- Sr-Hf co-doped wurtzite AlN with 4.17% Sr and 4.17% Hf on the cation sites, stress-free, one quasi-random Al44Sr2Hf2N48 cell, uniform polarization reversal through the layered hexagonal structure: r²SCAN+rVV10 (remark: this method missed its lab check; real films switch at far lower fields) homogeneous-switching coercive field from the path's steepest slope, forward 29.3 MV/cm, backward-switching intrinsic E_c, from the steepest gradient of the energy–polarization path 29.0 MV/cm
- wurtzite ZnO alloyed with Be at 8.33% of the cation sites, (0001) film at +1% biaxial strain, one quasi-random Zn44Be4O48 cell, uniform polarization reversal through the layered hexagonal structure: DFT (PBEsol) (remark: the same calculation in r2SCAN+rVV10 missed its lab check; real films switch at far lower fields) homogeneous-switching coercive field from the path's steepest slope, forward 25.8 MV/cm, backward-switching intrinsic E_c, from the steepest gradient of the energy–polarization path 25.8 MV/cm
- ZrO2 (polar orthorhombic, No. 29) doped with Al and W on 6.25% and 3.12% of the cation sites respectively, stress-free, one quasi-random Zr29Al2WO64 cell, uniform polarization reversal with oxygen crossing the cation planes, through Pbcm: DFT-LDA (remark: the same calculation in r2SCAN+rVV10 missed its lab check; real films switch at far lower fields) homogeneous-switching coercive field from the path's steepest slope, forward 13.5 MV/cm, backward-switching intrinsic E_c, from the steepest gradient of the energy–polarization path 13.2 MV/cm
- polar orthorhombic HfO2 (space group 29) with a cation-site Sn fraction of 6.25%, (001) film at -2% biaxial strain, one quasi-random Hf30Sn2O64 cell, uniform polarization reversal through the tetragonal structure: r²SCAN+rVV10 (remark: this method missed its lab check; real films switch at far lower fields) homogeneous-switching coercive field from the path's steepest slope, forward 19.6 MV/cm, backward-switching intrinsic E_c, from the steepest gradient of the energy–polarization path 21.4 MV/cm
- Nd-substituted polar orthorhombic HfO2 with Nd on 6.25% of cation sites and 1.56% of the O sites vacant to compensate it, (001) film at 0% biaxial strain, one quasi-random Hf30Nd2O63 cell, uniform polarization reversal with the polar and spacer layers swapping roles: r²SCAN+rVV10 (remark: this method missed its lab check; real films switch at far lower fields) homogeneous-switching coercive field from the path's steepest slope, forward 16.6 MV/cm, backward-switching intrinsic E_c, from the steepest gradient of the energy–polarization path 9.0 MV/cm
- ZrO2 in the polar orthorhombic Pca2_1 structure with Y replacing 3.12% and Gd replacing 3.12% of the cations, charge-balanced by vacancies on 1.56% of the O sites, stress-free, one quasi-random Zr30YGdO63 cell, uniform polarization reversal with oxygen crossing the cation planes, through Pbcm: DFT (PBEsol) (remark: the same calculation in r2SCAN+rVV10 missed its lab check; real films switch at far lower fields) homogeneous-switching coercive field from the path's steepest slope, forward 15.5 MV/cm, backward-switching intrinsic E_c, from the steepest gradient of the energy–polarization path 14.7 MV/cm
- polar orthorhombic (Pca21) ZrO2 with Sc on 3.12% of the cation sites and H on 1.56% of the anion sites, stress-free, one quasi-random Zr31ScO63H cell, uniform polarization reversal with the polar and spacer layers swapping roles: r²SCAN+rVV10 (remark: this method missed its lab check; another path to the same state is lower; real films switch at far lower fields) homogeneous-switching coercive field from the path's steepest slope, forward 17.6 MV/cm, backward-switching intrinsic E_c, from the steepest gradient of the energy–polarization path 15.9 MV/cm
- wurtzite-structure Zn0.67Mg0.33O with 8.33% cation-site occupancy by scandium and 4.17% charge-compensating metal-site vacancies, stress-free, one quasi-random Zn26Mg16Sc4O48 cell, uniform polarization reversal through the layered hexagonal structure: r²SCAN+rVV10 (remark: this method missed its lab check; real films switch at far lower fields) homogeneous-switching coercive field from the path's steepest slope, forward 3.8 MV/cm, backward-switching intrinsic E_c, from the steepest gradient of the energy–polarization path 2.8 MV/cm
- Li-Sc co-doped wurtzite ZnO with 4.17% Li and 4.17% Sc on the cation sites, stress-free, one quasi-random Zn44Li2Sc2O48 cell, uniform polarization reversal through the layered hexagonal structure: DFT-LDA (remark: the same calculation in r2SCAN+rVV10 missed its lab check; real films switch at far lower fields) homogeneous-switching coercive field from the path's steepest slope, forward 15.3 MV/cm, backward-switching intrinsic E_c, from the steepest gradient of the energy–polarization path 14.7 MV/cm
- wurtzite ZnO alloyed with Ca at 16.7% of the cation sites, stress-free, one quasi-random Zn40Ca8O48 cell, uniform polarization reversal through the layered hexagonal structure: DFT (PBEsol) (remark: the same calculation in r2SCAN+rVV10 missed its lab check; real films switch at far lower fields) homogeneous-switching coercive field from the path's steepest slope, forward 14.1 MV/cm, backward-switching intrinsic E_c, from the steepest gradient of the energy–polarization path 14.2 MV/cm
- wurtzite ZnO alloyed with Cd at 8.33% of the cation sites, (0001) film at +3% biaxial strain, one quasi-random Zn44Cd4O48 cell, uniform polarization reversal through the layered hexagonal structure: DFT-LDA (remark: the same calculation in r2SCAN+rVV10 missed its lab check; real films switch at far lower fields) homogeneous-switching coercive field from the path's steepest slope, forward 16.4 MV/cm, backward-switching intrinsic E_c, from the steepest gradient of the energy–polarization path 16.4 MV/cm
- Gd-substituted polar orthorhombic Hf0.75Zr0.25O2 with Gd on 6.25% of cation sites and 1.56% of the O sites vacant to compensate it, stress-free, one quasi-random Hf23Zr7Gd2O63 cell, uniform polarization reversal with oxygen crossing the cation planes, through Pbcm: DFT-LDA (remark: the same calculation in r2SCAN+rVV10 missed its lab check; real films switch at far lower fields) homogeneous-switching coercive field from the path's steepest slope, forward 18.7 MV/cm, backward-switching intrinsic E_c, from the steepest gradient of the energy–polarization path 17.6 MV/cm
- ZrO2 (polar orthorhombic, No. 29) doped with La and Ta on 6.25% and 6.25% of the cation sites respectively, (001) film at +2% biaxial strain, one quasi-random Zr28La2Ta2O64 cell, uniform polarization reversal with oxygen crossing the cation planes, through Pbcm: DFT-LDA (remark: the same calculation in r2SCAN+rVV10 missed its lab check; real films switch at far lower fields) homogeneous-switching coercive field from the path's steepest slope, forward 13.4 MV/cm, backward-switching intrinsic E_c, from the steepest gradient of the energy–polarization path 13.7 MV/cm
- polar orthorhombic (Pca21) HfO2 with Y on 6.25% of the cation sites and compensating vacancies on 1.56% of the O sites, (111) film at -1% biaxial strain, one quasi-random Hf30Y2O63 cell, uniform polarization reversal through the tetragonal structure: r²SCAN+rVV10 (remark: this method missed its lab check; real films switch at far lower fields) homogeneous-switching coercive field from the path's steepest slope, forward 14.6 MV/cm, backward-switching intrinsic E_c, from the steepest gradient of the energy–polarization path 12.5 MV/cm
- Zn-Sn co-doped wurtzite GaN with 16.7% Zn and 16.7% Sn on the cation sites, stress-free, one quasi-random Ga32Zn8Sn8N48 cell, uniform polarization reversal through the layered hexagonal structure: DFT (PBEsol) (remark: the same calculation in r2SCAN+rVV10 missed its lab check; real films switch at far lower fields) homogeneous-switching coercive field from the path's steepest slope, forward 31.2 MV/cm, backward-switching intrinsic E_c, from the steepest gradient of the energy–polarization path 30.8 MV/cm
- polar orthorhombic Hf0.5Zr0.5O2 (space group 29) with a cation-site Ce fraction of 12.5%, (001) film at -2% biaxial strain, one quasi-random Hf14Zr14Ce4O64 cell, uniform polarization reversal through the tetragonal structure: DFT-LDA (remark: the same calculation in r2SCAN+rVV10 missed its lab check; real films switch at far lower fields) homogeneous-switching coercive field from the path's steepest slope, forward 13.3 MV/cm, backward-switching intrinsic E_c, from the steepest gradient of the energy–polarization path 12.9 MV/cm
- HfO2 (polar orthorhombic, No. 29) doped with La and Nb on 6.25% and 6.25% of the cation sites respectively, (001) film at 0% biaxial strain, one quasi-random Hf28La2Nb2O64 cell, uniform polarization reversal with the polar and spacer layers swapping roles: DFT (r2SCAN) (remark: the same calculation in r2SCAN+rVV10 missed its lab check; real films switch at far lower fields) homogeneous-switching coercive field from the path's steepest slope, forward 12.8 MV/cm, backward-switching intrinsic E_c, from the steepest gradient of the energy–polarization path 26.4 MV/cm
- Sr-Ge co-doped wurtzite GaN with 8.33% Sr and 8.33% Ge on the cation sites, stress-free, one quasi-random Ga40Sr4Ge4N48 cell, uniform polarization reversal through the layered hexagonal structure: r²SCAN+rVV10 (remark: this method missed its lab check; real films switch at far lower fields) homogeneous-switching coercive field from the path's steepest slope, forward 44.2 MV/cm, backward-switching intrinsic E_c, from the steepest gradient of the energy–polarization path 44.9 MV/cm
- polar orthorhombic HfO2 (space group 29) with a cation-site Ce fraction of 6.25%, (001) film at +1% biaxial strain, one quasi-random Hf30Ce2O64 cell, uniform polarization reversal through the tetragonal structure: r²SCAN+rVV10 (remark: this method missed its lab check; the tetragonal structure is distorted; real films switch at far lower fields) homogeneous-switching coercive field from the path's steepest slope, forward 14.2 MV/cm, backward-switching intrinsic E_c, from the steepest gradient of the energy–polarization path 17.0 MV/cm